Computed values

low-density a-InGaZnO₄ (ρ = 4.75 g/cm³), Ga atom (bonded to 4 O at 1.81 to 1.90 Å), non-defective cell, melt-quench realization 2 / LAK on r2SCAN geometries (remark: such values missed their lab check; a learned potential made the glass) / ⁷¹Ga quadrupole coupling C_Q (eQV_zz/h): 16.4 MHz
amorphous InGaO_x (In/Ga = 1/1), Ga atom (neighbours O at 1.89, 1.92, 1.96, 2.03 and 2.06 Å; nearest metal In at 3.09 Å; 2.54 Å from the defect) at interstitial H (charge +1; as a hydroxyl; nearest metals Ga at 2.5 Å, Ga at 2.7 Å, In at 2.7 Å, In at 2.7 Å and Ga at 2.8 Å) / HSE06 on r2SCAN geometries (remark: such values missed their lab check; a learned potential made the glass) / ⁷¹Ga quadrupole coupling C_Q (eQV_zz/h): -9.0 MHz / ηQ: 0.49
amorphous In-Ga-Zn-O (In:Ga:Zn = 4:2:3), Ga atom (bonded to 4 O; 3.91 Å from the defect) at an O vacancy holding one H (charge -1; as H on metal; the missing O was bonded to 3 In; nearest metals In at 1.7 Å, In at 2.1 Å, In at 2.3 Å, Ga at 3.0 Å and Zn at 3.1 Å) / LAK on r2SCAN geometries (remark: such values missed their lab check; a learned potential made the glass; it may ionize in a larger cell; metals trap two of the electrons, and in HSE06 such forms are almost never as stable as charge +1) / ⁷¹Ga quadrupole coupling C_Q (eQV_zz/h): 20.7 MHz
amorphous In-Ga-Zn-O (In:Ga:Zn = 2:3:1), Ga atom (bonded to 4 O at 1.82 to 1.88 Å), non-defective cell, melt-quench realization 2 / LAK on r2SCAN geometries (remark: such values missed their lab check; a learned potential made the glass) / ⁷¹Ga quadrupole coupling C_Q (eQV_zz/h): 15.5 MHz
amorphous Ga2O3, Ga atom (with a share of the trapped electrons; neighbours O at 1.89, 1.92 and 2.08 Å; nearest metal Ga at 2.54 Å; 1.28 Å from the defect) at an O vacancy holding one H (charge -1; as H on metal; the missing O was bonded to 3 Ga; nearest metals Ga at 1.3 Å, Ga at 1.6 Å, Ga at 2.6 Å, Ga at 3.5 Å and Ga at 3.5 Å) / LAK on r2SCAN geometries (remark: such values missed their lab check; a learned potential made the glass; metals trap two of the electrons, and in HSE06 such forms are almost never as stable as charge +1) / ⁷¹Ga quadrupole coupling C_Q (eQV_zz/h): -34.7 MHz / ηQ: 0.73
amorphous In-Ga oxide (In:Ga = 2:1), Ga atom (bonded to 4 O; 3.95 Å from the defect) at interstitial H (charge -1; as a hydroxyl; nearest metals Ga at 2.4 Å, In at 2.7 Å, In at 2.8 Å, In at 2.8 Å and In at 3.2 Å) / r2SCAN (remark: such values missed their lab check; a learned potential made the glass; it may ionize in a larger cell; metals trap two of the electrons, and in HSE06 such forms are almost never as stable as charge +1) / ⁷¹Ga quadrupole coupling C_Q (eQV_zz/h): 14.3 MHz / ηQ: 0.49
amorphous In-Ga-Zn-O (In:Ga:Zn = 3:1:2), Ga atom (bonded to 4 O; 3.00 Å from the defect) at interstitial H (charge +1; as a hydroxyl; nearest metals In at 2.6 Å, In at 2.7 Å, In at 2.7 Å, Zn at 2.9 Å and Ga at 3.0 Å) / LAK on r2SCAN geometries (remark: such values missed their lab check; a learned potential made the glass; the structure isn't a minimum in HSE06) / ⁷¹Ga quadrupole coupling C_Q (eQV_zz/h): -12.2 MHz
amorphous GaZnO_x (Ga/Zn = 2/1), Ga atom (bonded to 4 O; 3.07 Å from the defect) at an O vacancy holding two H (charge +2; as one H on metal and a hydroxyl; the missing O was bonded to 3 Ga; nearest metals Ga at 1.6 Å, Ga at 2.0 Å, Ga at 2.7 Å, Ga at 3.4 Å and Ga at 3.4 Å) / r2SCAN (remark: such values missed their lab check; a learned potential made the glass; includes a lasting rearrangement of the glass) / ⁷¹Ga quadrupole coupling C_Q (eQV_zz/h): 20.7 MHz / ηQ: 0.65
amorphous InGaO_x (In/Ga = 1/5), Ga atom (bonded to 4 O; 2.76 Å from the defect) at an O vacancy holding one H (charge +1; as H on metal; the missing O was bonded to 3 Ga; nearest metals Ga at 1.8 Å, Ga at 2.2 Å, Ga at 2.3 Å, Ga at 2.8 Å and Ga at 3.4 Å) / LAK on r2SCAN geometries (remark: such values missed their lab check; a learned potential made the glass) / ⁷¹Ga quadrupole coupling C_Q (eQV_zz/h): 21.6 MHz
amorphous In-Ga-Zn-O (In:Ga:Zn = 2:2:1), Ga atom (bonded to 5 O at 1.88 to 2.09 Å), non-defective cell, melt-quench realization 1 / LAK on r2SCAN geometries (remark: such values missed their lab check; a learned potential made the glass) / ⁷¹Ga quadrupole coupling C_Q (eQV_zz/h): -6.4 MHz
amorphous In-Ga-Zn-O (In:Ga:Zn = 1:3:2), Ga atom (bonded to 5 O at 1.84 to 2.08 Å) (the higher in coupling of 2 such), non-defective cell, melt-quench realization 3 / r2SCAN with semicore states (remark: such values missed their lab check; a learned potential made the glass) / ⁷¹Ga quadrupole coupling C_Q (eQV_zz/h): -10.9 MHz
amorphous In-Ga-Zn-O (In:Ga:Zn = 3:1:1), Ga atom (bonded to 4 O at 1.81 to 1.87 Å) (the lower in coupling of 2 such), non-defective cell, melt-quench realization 3 / r2SCAN (remark: such values missed their lab check; a learned potential made the glass) / ⁷¹Ga quadrupole coupling C_Q (eQV_zz/h): -11.8 MHz / ηQ: 0.72
amorphous GaZnO_x (Ga/Zn = 1/1), Ga atom (with a share of the trapped electrons; neighbours O at 1.86, 1.87 and 1.88 Å; nearest metal Ga at 2.51 Å; 1.59 Å from the defect) at an O vacancy (charge 0; the missing O was bonded to 2 Ga and 2 Zn; nearest metals Ga at 1.4 Å, Ga at 1.6 Å, Zn at 2.3 Å, Zn at 2.8 Å and Zn at 2.9 Å) / r2SCAN (remark: such values missed their lab check; a learned potential made the glass) / ⁷¹Ga quadrupole coupling C_Q (eQV_zz/h): 16.2 MHz / ηQ: 0.75